First-principles data

With r2SCAN's bands fitted to HSE06's (with spin-orbit coupling), we obtain for La2YAlTe6 (Cmc21) (temperature: 900, bands: hse06, carriers: holes, doping: 19) a band gap of the bands used, in HSE06 with spin-orbit coupling of 1.50 eV.
Calculations on Rb3As4OCl6F7 (P1) with HSE yield an energy of formation of -1.82 eV/atom.
With a learned potential, on a structure that the potential relaxed and DFT didn't, we obtain for Pt2O4S (R-3m) a volume by a learned potential, on a structure that it relaxed and DFT didn't of 11.64 Å³ per atom, a formation energy by a learned potential, on a structure that it relaxed and DFT didn't of -0.761 eV per atom and an energy above rivals by a learned potential, on a structure that it relaxed and DFT didn't of 136 meV per atom.
With r2SCAN+rVV10, we obtain for GeS2 (Pmc21) a net moment of 0.00 μB/atom.
Calculations on YIn11N12 (Pmc21) with HSE yield a least vertical distance from the electrons' band to the next, near its edge, in HSE06, up to 5 eV of 0.91 eV.
Calculations on NdSe2 (P21/c) with r2SCAN+rVV10 yield a bulk modulus of 74 GPa.
With r2SCAN+rVV10, we obtain for Ba3MgTe2S3 (P-62m) a density of 4.82 g/cm³, an energy above competing phases of 27 meV/atom and a cohesive energy of 4.44 eV/atom.
With HSE, we obtain for Ag2CuAsS4 (C2) an energy of formation of -0.21 eV/atom.
Calculations on Mn3LuB2 (30-31) (P6/mmm) with r²SCAN yield a surface energy of 2.31 J/m2.
With Boltzmann transport at a constant relaxation time (r2SCAN's bands fitted to HSE06's, with spin-orbit coupling), we obtain for Cu2CaO2 (I41/amd) (temperature: 600, bands: hse06, doping: 21) a peak power factor with holes at 600 K for 10 fs of 21.6 μW/(cm K²), a peak power factor with holes at 600 K for 10 fs along the best axis of 28.2 μW/(cm K²) and a ratio of the best axis's peak power factor with holes at 600 K to the worst axis's at that doping of 3.3.
With r²SCAN, we obtain for the (10-11) surface of ScAlO3 (R3m) (remark: may be polar) a surface energy of 1.88 J/m2.
Calculations on Ti2Cs6O7 (P21/c) (temperature: 300) with Boltzmann equation in r2SCAN yield a mean width of the phonons, as a share of their frequency, at 300 K by the Boltzmann equation in r2SCAN of 9.67 %.
With r2SCAN+rVV10, we obtain for La4As2O4S5 (102) (P1) a surface energy of 0.74 J/m2.
Calculations on SnSiO4 (P-1) with r²SCAN yield a shear modulus of 65 GPa and a Young's modulus of 160 GPa.
Calculations on YS2 (C2/m) with full matrix elements in PBEsol, on HSE06's bands yield a hole mobility from full matrix elements of 13 cm²/(V s).
With strained cells' levels (r2SCAN, without spin-orbit coupling), we obtain for ZnHgGeTe4 (I-4) (temperature: 600, bands: hse06, carriers: electrons, doping: 19) an electrons' deformation potential of 3.1 eV.
Calculations on ZnCuS2 (I-42d) with r²SCAN yield a least plasma energy over polarisations of 3.43 eV, a ratio of the second-greatest to the greatest of the three principal plasma energies of 0.87, a share of sunlight that a flat surface absorbs of 52 %, a transmittance of daylight through a film 10 nm thick of 90 %, a plasmonic quality −ε1/ε2 at 633 nm of 0.04 and a reflectance at 633 nm of 18 %.
With r2SCAN+rVV10, we obtain for WTaSi4 (110) (P4/mmm) a surface energy of 2.68 J/m2.
With HSE, we obtain for BaCO3 (R3m) a computed least direct gap of 6.44 eV, a computed band gap with spin-orbit coupling of 6.29 eV, a density of 4.29 g/cm³ and an energy above competing phases of 23 meV/atom. In the lab, BaCO3 (witherite, Pnma) shows a density of 4.308 g/cm³ (calculated from unit cell).
With r²SCAN, we obtain for Th2YH6 (Immm) a volume of 13.1 Å³/atom.
Calculations on PdAg3H (P4/mmm) with r²SCAN yield a spin polarisation of the current, negative for the minority spin of 0.00 %, a lowest plasma frequency of any direction of 6.73 eV, a highest plasma frequency of any direction of 7.08 eV, a resistivity times mean free path of 11.6 10⁻¹⁶ Ω m², a resistivity times mean free path, along the best axis of 11.3 10⁻¹⁶ Ω m² and a resistivity times mean free path, along the worst axis of 12.3 10⁻¹⁶ Ω m².
Calculations on Ti4Hf3GeO16 (P2/c) with r²SCAN yield a computed band gap of 3.41 eV.
Calculations on Pt2NiSe3 (P42/mbc) (temperature: 300) with Boltzmann equation in r2SCAN yield a mean width of the phonons, as a share of their frequency, in r2SCAN at 300 K of 0.6 %.
With r2SCAN+rVV10, we obtain for CuGaGe2P4 (I-4) a density of 4.35 g/cm³, an energy above competing phases of -13 meV/atom and a cohesive energy of 3.93 eV/atom.